First-principles data

* Y2CuO4 (yttrium copper oxide) (space group Cmce): HSE06 theoretical band gap E_g 2.83 eV
* C15H17N5O2 (space group P-1): r²SCAN+rVV10 theoretical band gap E_g 3.76 eV
* K2B12H12 (space group Fm-3): HSE06 theoretical band gap E_g 6.82 eV
* intermetallic LaPtGaAl2 (space group I4mm): r2SCAN theoretical band gap E_g 0.00 eV
* K4BeO3 (potassium beryllium oxide) (space group P-1): HSE06 theoretical band gap E_g 3.49 eV
* Na2Al2As3 (sodium aluminum arsenide) (space group P2_1/c): HSE06 theoretical band gap E_g 1.83 eV
* C8H6FNO (space group P2_1): r²SCAN+rVV10 theoretical band gap E_g 3.27 eV
* Y3RuO7 (space group C2221): HSE06 theoretical band gap E_g 2.33 eV
* PbZn4SiTeO10 (space group Pnma): r2SCAN theoretical band gap E_g 3.19 eV
* intermetallic ScZrCoRh (space group F-43m): r2SCAN theoretical band gap E_g 0.00 eV
* Na2Li2NiF6 (sodium lithium nickel fluoride) (space group P-31m): HSE06 theoretical band gap E_g 6.60 eV
* ZnSc6S5 (zinc scandium sulfide) (space group C2/m): r2SCAN theoretical band gap E_g 0.00 eV
* Li2FeWO6 (space group P1): r²SCAN+U theoretical band gap E_g 0.43 eV
* La4NbN5 (lanthanum niobium nitride) (space group I4): HSE06 theoretical band gap E_g 0.00 eV
* CoMnN2 (cobalt manganese nitride) (space group I-42d): r2SCAN theoretical band gap E_g 0.00 eV
* Co4GeAs3 (space group Pm): r2SCAN theoretical band gap E_g 0.00 eV
* Ta2NbMoS8 (tantalum niobium molybdenum sulfide) (space group Pmm2): HSE06 theoretical band gap E_g 0.00 eV
* Y8SiTe4S3 (space group R-3m): HSE06 theoretical band gap E_g 0.00 eV
* C18H14O4 (space group P-1): HSE06 theoretical band gap E_g 2.76 eV
* LiN3O4·2H2O (space group C2/c): r²SCAN+rVV10 theoretical band gap E_g 3.63 eV
* ZrSe2S (space group P21/m): HSE06 theoretical band gap E_g 1.26 eV
* HoB6O9(OH)3 (space group R3c): HSE06 (remark: 4f levels left out) theoretical band gap E_g 7.97 eV
* intermetallic Hf2RhGa3 (space group P6_3/mmc): r2SCAN theoretical band gap E_g 0.00 eV
* KTlS (potassium thallium sulfide) (space group P2_1/m): HSE06 theoretical band gap E_g 2.19 eV